Compound  Symmetry  Case  Method  Remark  Result
Ti2VC3  I4/mmm  (100) surface, 9.0 Å film  DFT (LDA)  -  density of states within about 0.2 eV of the Fermi energy 0.461 states/eV per atom
Pd2NiSn4  R-3m  -  TM  doubtful: it includes the strain energy of another functional's geometry  heat of formation -0.42 eV per atom
hexagonal Ag6AuPd  P-6m2  Zn atom occupying an Au lattice site, 1/6 substitution  DFT-PBEsol  -  substitutional energy -0.06 eV
monoclinic PtSn2Se6  C2/m  Bi atom occupying a Se lattice site (next to 1 Pt and 2 Sn), 1/18 substitution  rVV10  doubtful: it relaxed to a cell whose proportions differ from the given one's by over 8%  density of states within about 0.4 eV of the Fermi energy 0.308 states/eV per atom
cubic AlCa3O  Pm-3m  Zn atom occupying a Ca lattice site, 1/24 substitution  SOGGA  doubtful  substitutional energy 1.85 eV
UB12  Fm-3m  (001) surface, 7.4 Å film  PET-OMat-S (machine-learned potential)  -  surface energy σ 3.61 J m⁻²
TiVO4  I41md  -  DFT (LDA)  doubtful: it includes the strain energy of another functional's geometry  heat of formation -3.08 eV per atom
hexagonal InPd2La3Mg3  P-62m  (10-10) surface, 19.6 Å thin film  r²SCAN+SOC  doubtful: it includes the strain energy of another functional's geometry  surface energy σ 0.99 J m⁻²
tetragonal PdRh2La2  P4/mbm  -  optB86b-vdW  -  computed band-gap energy 0.00 eV
monoclinic Al7GaP7As  Cm  neutral H at an interstitial site, cell size N_atoms = 32  r²SCAN+D3(BJ)-ATM  -  computed largest energy gap near the Fermi level 1.103 eV; computed electronic gap between occupied and empty levels 0.000 eV
monoclinic Ni4PdCo3  Pm  -  HISS  doubtful: the cells may be in different spin or electronic states, so their differences needn't come from the stated change  density of states within about 0.4 eV of the Fermi energy 0.219 states/eV per atom; spin polarisation near the Fermi level -5.64 %; maximum atom-resolved spin moment 2.273 Bohr magnetons
hexagonal TaHfB4  P6/mmm  -  DFT-r2SCAN  -  density of states within about 0.4 eV of the Fermi energy 0.222 states/eV per atom
monoclinic Na3Fr2I5  C2/m  (0 1 0) surface, 7.4 Å thin film  DFT-HSE06  -  electron affinity 1.91 eV
Zr2TiGeO8  Cmm2  neutral Zr vacancy (site 2 of 2), 24-atom cell  DFT (LDA)  -  total spin moment ms of the cell 4 Bohr magnetons; maximum atom-resolved spin moment 0.887 Bohr magnetons
akimotoite (MgSiO3)  R-3  Ir atom occupying a Mg lattice site, 1/14 substitution  DFT-r2SCAN  -  substitutional energy 8.71 eV
Co5Ge3  P63/mcm  (10-11) surface, 7.4 Å film  DFT-HSE06  -  computed band-gap energy 0.00 eV
tetragonal CuWTi2  P4/mmm  (1 1 0) surface, 6.7 Å thin film  DFT-r2SCAN  -  average nearest-neighbour interatomic distance 2.627 Å; film thickness measured between the outermost atomic centers 4.412 Å; shortest nearest-neighbor distance 2.602 Å
tetragonal Zn2Ni6C  P4/mmm  neutral vacancy on the Ni sublattice (12-fold site), vs. pure elements, 36 atoms/cell  vdW-DF2  doubtful: it includes the strain energy of another functional's geometry  ΔEf 0.37 eV
orthorhombic ReCs3O4  Imm2  Se atom occupying an O lattice site (5-fold site), 1/16 substitution  DFT-HSE06  -  computed largest energy gap near the Fermi level 2.336 eV; computed electronic gap between occupied and empty levels 2.336 eV
trigonal HfZnN2  P3m1  (11-20) surface, 9.7 Å thin film  DFT-HSE06  -  average nearest-neighbour interatomic distance 1.970 Å; film thickness measured between the outermost atomic centers 8.470 Å; shortest nearest-neighbor distance 1.849 Å
TiV3O6  R3  -  SevenNet-l3i5 (machine-learned potential)  -  speed of sound (shear waves, polycrystal) 2.790 km s⁻¹; Debye characteristic temperature from elastic data 426.1 K
Ni8Pt2Fe  -  (100)-oriented slab, approximately 12 Å thick, indexed in the ordered unit cell, with Pd on the outermost Pt sites  DFT-HSE06  doubtful  electron work function 4.27 eV
monoclinic PdCaAs2  P21/m  P atom occupying an As lattice site (4-fold site), 1/16 substitution  DFT-r2SCAN  -  density of states within about 0.4 eV of the Fermi energy 0.327 states/eV per atom
tetragonal AlInCu2Se4  I-42m  Cd atom occupying an In lattice site, 1/4 substitution  DFT-PBEsol  -  substitutional energy 0.25 eV
orthorhombic Sn2SrTe3  Pmc21  (1 1 0) surface, 4.0 Å thin film  DFT-r2SCAN  -  ionisation energy 5.01 eV
orthorhombic Ba2Se3  Cmc21  Ca atom occupying a Ba lattice site, 1/12 substitution  DFT-r2SCAN  -  a-axis length 8.549 Å; b-axis length 9.155 Å; c 8.421 Å; mean distance between the dopant and its 7 nearest neighbours 3.220 Å; relative variation of the volume per atom -1.492 %
AlP3  R-3m  (0001) surface, 9.1 Å film  HSE12  -  electron affinity 4.97 eV
BaAlSnH  -  (11-20) film, about 11 Å thick (on the ordered crystal's own axes), with Cl for the outermost H  DFT-HSE06  -  ionisation energy 4.35 eV
AgAuSnS2Te  Cc  -  DFT-PBEsol  doubtful: the cell and its end members may not have kept one structure  mixing enthalpy with respect to Cmc21 Ag2SnS2Te and Cmc21 Au2SnS2Te -7.242 meV per atom
AlCo2Mn  -  (110)-oriented slab, film thickness ~10 Å  DFT-PBEsol  -  electron work function 4.81 eV
tetragonal Al9NbTa2  I4/mmm  neutral vacancy on the Nb sublattice, vs. pure elements, 48 atoms/cell  DFT-HSE06  doubtful: it includes the strain energy of another functional's geometry  ΔEf 3.06 eV
tetragonal BiAg2BaAs  P4/nmm  (1 0 0) surface, 7.0 Å thin film  DFT-r2SCAN  -  surface energy σ 0.62 J m⁻²